| formula | space group | theory | lowest ω_opt(Γ) (< 0 if imaginary) [cm⁻¹] |
|---|---|---|---|
| KNaH2S2 | Pm, No. 6 | PET-OMat-S (machine-learned potential) | 50.12 |